First-principles data

unmodified silver (111), ordered monolayer of the carboxylic acid C13H26O2 (R-COOH → RCOO* + ½ H2, R = dodecyl) | optB88-vdW on rev-vdW-DF2 geometries (remark: this kind of calculation missed its lab check) | packing density with the lowest energy per molecule (out of 3.97, 4.63 and 5.56): 5.56 molecules/nm²
unmodified tungsten (110), ordered monolayer of the amine C4H11N (R-NH2 → RNH2*, R = butyl) | r2SCAN+rVV10 on rev-vdW-DF2 geometries (remark: this kind of calculation missed its lab check) | packing density with the lowest energy per molecule (out of 3.54, 4.04 and 4.72): 3.54 molecules/nm²
bare Cu2O(111), ordered monolayer of the carboxylic acid C5H10O2 (R-COOH → RCOO* + H*, R = butyl, H* on a surface anion) | BEEF-vdW on rev-vdW-DF2 geometries (remark: this kind of calculation missed its lab check; a non-stoichiometric surface may be more stable; at one density or more, not every molecule is bonded to the surface; at one density or more, protons moved, so the layer isn't quite the equation's product; at one density or more, includes a rearrangement of the surface) | packing density with the lowest energy per molecule (out of 3.23 and 4.84): 3.23 molecules/nm²
bare α-Al2O3(0001), ordered monolayer of the alcohol C10H5F17O (R-OH → RO* + H*, R = 1H,1H,2H,2H-perfluorodecyl, H* on a surface anion) | optB88-vdW on rev-vdW-DF2 geometries (remark: this kind of calculation missed its lab check; at one density or more, a surface atom has sunk, which raises the work function, and another form may be as low) | packing density with the lowest energy per molecule (out of 2.04, 2.56 and 3.41): 2.04 molecules/nm²
unmodified ruthenium (0001), ordered monolayer of the phosphonic acid C12H27O3P (R-PO(OH)2 → RPO3* + H2, R = dodecyl) | optB88-vdW on rev-vdW-DF2 geometries (remark: this kind of calculation missed its lab check) | packing density with the lowest energy per molecule (out of 3.17, 3.97 and 4.54): 4.54 molecules/nm²
bare Co(0001), ordered monolayer of the carboxylic acid C12H24O2 (R-COOH → RCOO* + ½ H2, R = undecyl) | BEEF-vdW on rev-vdW-DF2 geometries (remark: this kind of calculation missed its lab check) | packing density with the lowest energy per molecule (out of 3.81, 4.76 and 5.44): 4.76 molecules/nm²
unmodified molybdenum (110), ordered monolayer of the amine C6H7N (R-NH2 → RNH2*, R = phenyl) | optB88-vdW on rev-vdW-DF2 geometries (remark: this kind of calculation missed its lab check) | packing density with the lowest energy per molecule (out of 3.58, 4.09 and 4.77): 3.58 molecules/nm²
unmodified copper (111), ordered monolayer of the carboxylic acid C13H23F3O2 (R-COOH → RCOO* + ½ H2, R = 12,12,12-trifluorododecyl) | BEEF-vdW on rev-vdW-DF2 geometries (remark: this kind of calculation missed its lab check) | packing density with the lowest energy per molecule (out of 3.04, 3.64 and 4.55): 3.64 molecules/nm²
bare m-WO3(001) surface, ordered monolayer of the amine C10H6F17N (R-NH2 → RNH2*, R = 1H,1H,2H,2H-perfluorodecyl) | optB88-vdW on rev-vdW-DF2 geometries (remark: this kind of calculation missed its lab check) | packing density with the lowest energy per molecule (out of 1.84 and 3.69): 1.84 molecules/nm²
bare monoclinic HfO2(-111), ordered monolayer of the phosphonic acid C12H27O3P (R-PO(OH)2 → RPO3H* + H*, R = dodecyl, H* on a surface anion) | r2SCAN+rVV10 on rev-vdW-DF2 geometries (remark: this kind of calculation missed its lab check; at one density or more, a proton has passed between the heads, so the equation gives their average form; at one density or more, protons moved, so the layer isn't quite the equation's product) | packing density with the lowest energy per molecule (out of 2.29 and 4.58): 2.29 molecules/nm²
unmodified tantalum (110), ordered monolayer of the phosphonic acid C10H6F17O3P (R-PO(OH)2 → RPO3H* + ½ H2, R = 1H,1H,2H,2H-perfluorodecyl) | BEEF-vdW on rev-vdW-DF2 geometries (remark: this kind of calculation missed its lab check) | packing density with the lowest energy per molecule (out of 2.61, 3.26 and 3.72): 2.61 molecules/nm²
bare rutile TiO2(110), ordered monolayer of the phosphonic acid C12H27O3P (R-PO(OH)2 → RPO3H* + H*, R = dodecyl, H* on a surface anion) | rev-vdW-DF2 (remark: this kind of calculation missed its lab check; sensitive to the slab's thickness; at one density or more, not every molecule is bonded to the surface; at one density or more, protons moved, so the layer isn't quite the equation's product) | packing density with the lowest energy per molecule (out of 2.61, 3.49 and 5.23): 2.61 molecules/nm²
bare m-ZrO2(-111) surface, ordered monolayer of the carboxylic acid C9H18O2 (R-COOH → RCOO* + H*, R = octyl, H* on a surface anion) | rev-vdW-DF2 (remark: this kind of calculation missed its lab check) | packing density with the lowest energy per molecule (out of 2.25 and 4.51): 2.25 molecules/nm²